Simulation summary

When a Ga atom (bonded to 5 O; 3.44 Å from the defect) at an O vacancy holding one H (charge -1; as H on metal; the missing O was bonded to 1 In, 2 Ga and 1 Zn; nearest metals Ga at 1.5 Å, Zn at 1.7 Å, In at 2.4 Å, Ga at 2.5 Å and Ga at 2.9 Å) in non-crystalline InGaZnO$_4$ is calculated with HSE06 on r2SCAN geometries (remark: such values missed their lab check; a learned potential made the glass; it may ionize in a larger cell; metals trap two of the electrons, and in HSE06 such forms are almost never as stable as charge +1; the sign means little, as η is near 1), the nuclear quadrupole coupling constant C_Q of ⁷¹Ga is -15.3 MHz. When a Ga atom (bonded to 4 O; 3.43 Å from the defect) at an O vacancy holding one H (charge -1; as H on metal; the missing O was bonded to 2 In and 2 Ga; nearest metals In at 1.8 Å, Ga at 2.0 Å, In at 2.1 Å, Ga at 2.5 Å and Ga at 3.7 Å) in amorphous In-Ga oxide (In:Ga = 1:2) is calculated with HSE06 on r2SCAN geometries (remark: such values missed their lab check; a learned potential made the glass; metals trap two of the electrons, and in HSE06 such forms are almost never as stable as charge +1), the nuclear quadrupole coupling constant C_Q of ⁷¹Ga is 21.2 MHz. We ran HSE06 on r2SCAN geometries on a Ga atom (bonded to 4 O; 3.21 Å from the defect) at an O vacancy (charge 0; the missing O was bonded to 1 In and 2 Ga; nearest metals In at 1.5 Å, Ga at 1.9 Å, In at 3.2 Å, Ga at 3.2 Å and Ga at 3.4 Å) in a-InGaO (In:Ga = 2:1) (remark: such values missed their lab check; a learned potential made the glass; includes a lasting rearrangement of the glass) and found that its nuclear quadrupole coupling constant C_Q of ⁷¹Ga is 17.7 MHz. We ran HSE06 on r2SCAN geometries on a Ga atom (bonded to 4 O; 3.90 Å from the defect) at interstitial H (charge +1; as a hydroxyl; nearest metals Ga at 2.4 Å, Zn at 2.5 Å, Zn at 2.6 Å, Ga at 2.8 Å and Ga at 3.1 Å) in a-GaZnO (Ga:Zn = 2:1) (remark: such values missed their lab check; a learned potential made the glass) and found that its nuclear quadrupole coupling constant C_Q of ⁷¹Ga is -12.7 MHz. We ran LAK on r2SCAN geometries on a Ga atom (bonded to 4 O; 3.60 Å from the defect) at interstitial H (charge +1; as a hydroxyl; nearest metals Ga at 2.3 Å, In at 2.5 Å, In at 2.5 Å, Ga at 2.6 Å and Ga at 2.8 Å) in amorphous InGaZnO_x (In/Ga/Zn molar ratio 1/4/1) (remark: such values missed their lab check; a learned potential made the glass) and found that its nuclear quadrupole coupling constant C_Q of ⁷¹Ga is 11.8 MHz. We ran LAK on r2SCAN geometries on a Ga atom (bonded to 4 O at 1.85 to 1.90 Å) in amorphous In-Ga-Zn oxide (In:Ga:Zn = 3:2:1) (defect-free, quenched sample 3) (remark: such values missed their lab check; a learned potential made the glass) and found that its nuclear quadrupole coupling constant C_Q of ⁷¹Ga is 10.6 MHz. We ran r2SCAN on a Ga atom (bonded to 5 O; 3.92 Å from the defect) at interstitial H (charge +1; as a hydroxyl; nearest metals Ga at 2.3 Å, Ga at 2.6 Å, Ga at 2.8 Å, Ga at 2.8 Å and Ga at 2.8 Å) in amorphous In-Ga oxide (In:Ga = 1:5) (remark: such values missed their lab check; a learned potential made the glass) and found that its nuclear quadrupole coupling constant C_Q of ⁷¹Ga is 11.0 MHz and its η$_Q$ is 0.53. When a Ga atom (bonded to 4 O at 1.82 to 1.95 Å) in a-GaZnO (Ga:Zn = 1:5) (no defects, quench #3) is calculated with r2SCAN with semicore states (remark: such values missed their lab check; a learned potential made the glass), the nuclear quadrupole coupling constant C_Q of ⁷¹Ga is 24.2 MHz.